TASK predicts that interstitial H near the interface of HfO2/SiO2 on Si(110) (0.6 Å into the Si from interface 1, the upper (110) face of Si against SiO2, bonded to 1 Si at charge +1, bonded to 1 Si at charge -1) (remark: one site in one model; its depth differs with its charge; the same calculation in HSE06 missed its lab check) has a defect level (+1/-1) above E_V of silicon of 0.79 eV. r2SCAN gives La on Zr's site next to Sr on Hf's site in HfZrO4 [Pc] (an ordered alloy, in its lowest form at each charge) (remark: not checked against measurements) a defect relaxation volume for q = 0 of 28.4 Å³. ωB97M-V//ωB97X-D3(BJ) predicts that the abstraction reaction ScBr₃ + CH₃ → ScBr₂ + CH₃Br in the gas phase has an Eckart tunneling coefficient of the highest-lying transition state at 100 °C of 1, an Eckart tunneling coefficient of the highest-lying transition state at 200 °C of 1, an Eckart tunneling coefficient of the highest-lying transition state at 300 °C of 1 and an Eckart tunneling coefficient of the highest-lying transition state at 400 °C of 1. r2SCAN gives Al₀.₇₅Sc₀.₂₅N in the flat-layer P6_3/mmc-type hexagonal structure (planarity imposed), with Mg on 4.17% and Zr on 4.17% of cation sites (no applied stress, one SQS realization with cell contents Al₃₂Sc₁₂Zr₂Mg₂N₄₈) (remark: not checked against measurements) a relative energy (wurtzite phase = 0) of 93.3 meV per formula unit. ωB97M-V//ωB97X-D3(BJ) gives gaseous CoCp(PF3) (name: (cyclopentadienyl)(trifluorophosphine)cobalt) (remark: not checked against measurements; a ground state's spin is unsure) an AIE of 7.20 eV. transition-state theory with Eckart tunneling on ωB97M-V//ωB97X-D3(BJ) predicts that the gas-phase protolysis Mo(N(CH3)2)4 + (CH3)2NNH2 → Mo(CH3N(CH3)NH)(N(CH3)2)3 + HN(CH3)2 (remark: this method missed its lab check on rates; part of the path wasn't followed, so the barrier may be higher) has a log10 k_HPL at 100 °C (k in cm³/molecule/s) of -24.4, a log10 k_HPL at 200 °C (k in cm³/molecule/s) of -22.7, a log10 k_HPL at 300 °C (k in cm³/molecule/s) of -21.5 and a log10 k_HPL at 400 °C (k in cm³/molecule/s) of -20.6. transition-state theory with Eckart tunneling on PBE0-D3(BJ)//ωB97X-D3(BJ) gives the gas-phase protolysis GeH(OH)3 + H2O → Ge(OH)4 + H2 (remark: the same calculation in ωB97M-V missed its lab check on rates) a log10 k_HPL at 100 °C (k in cm³/molecule/s) of -34.1, a log10 k_HPL at 200 °C (k in cm³/molecule/s) of -30.0, a log10 k_HPL at 300 °C (k in cm³/molecule/s) of -27.3 and a log10 k_HPL at 400 °C (k in cm³/molecule/s) of -25.3. r2SCAN on HSE06 geometries gives zinc in an interstitial position (Znᵢ) in diamond-cubic Ge (at the measured lattice, charge +1, spin 1/2, about Td symmetry, nucleus: Ge with 4 Ge at 2.45 Å, 7.36 Å from the atom with the most spin, mean of 4 alike) (remark: probably depends on the cell's size) an atomic spin population (Voronoi partitioning) of 0.001 electrons. DD-PBE0 on HSE06 geometries predicts that a hydrogen–niobium defect pair (Hᵢ–Nb_Hf) in baddeleyite-type HfO₂ (charge -1, spin 1/2, about C1 symmetry, nucleus: Hf with 7 O at 2.01 to 2.27 Å, 3.9 Å from the atom with the most spin) (remark: hardly checked against measurements for such a metal; the isotropic part lacks core polarization) has a ¹⁷⁷Hf Fermi contact hyperfine interaction of 5.94 MHz and a ¹⁷⁷Hf anisotropic hyperfine parameter b (A∥ = a + 2b) of 0.38 MHz. HSE06 on r2SCAN geometries predicts that an O atom (bonded to 2 In and 1 Zn at 1.88 to 2.13 Å) in indium zinc oxide (amorphous, 2 In per 1 Zn) (sample 6, generated by quenching, no defect introduced) (remark: such values missed their lab check; a learned potential made the glass) has a C_Q(¹⁷O) of 6.00 MHz. r2SCAN gives In substituting for Si at the 90° Si-core basal Shockley partial in SiC [#186] (4H polytype, Burgers vector 1/3⟨1-100⟩, line along ⟨11-20⟩, glide plane (0001), core structure: glide set, with the single-period reconstruction, one defect per 12.3 Å of line) a d_min(In–X) in bulk, X = any neighboring atom, charge state -1 of 2.12 Å and a net charge on the indium atom from Löwdin population analysis, for the bulk defect with total charge -1 of 0.66 e. r2SCAN gives InAlP2 (P-4m2) with Cd on 6.25% of the In sites (6.8×10²⁰ cm⁻³) (ordered alloy, periodic array of neutral dopants, at the undoped r2SCAN lattice, no spin-orbit coupling) (remark: not checked against measurements) a zone-folding-corrected Fermi velocity ratio v_F(doped)/v_F(undoped band) of 0.96, an unfolded spectral weight at the Fermi level of 86 %, a Cd-derived fraction of the band at the Fermi level E_F of 4.4 % and a projected weight of the undoped band on the atom to be replaced, at the Fermi surface of 1.1 %.